Computed values

Formula, Space group, System, Theory, Result
calcium titanium sulfide, "Pm-3m, No. 221", -, RPA@r²SCAN, E_form -1.58 eV per atom
Ti2Ag3, I4/mmm, at 10 GPa, DFT (r2SCAN), unit-cell edge length a 3.320 Å; c lattice constant 14.51 Å; density 8.708 g/cc; ⟨d_NN⟩ 2.759 Å; d_min(Ag–first shell) 2.759 Å; distance from Ag to its farthest first-shell neighbor 2.905 Å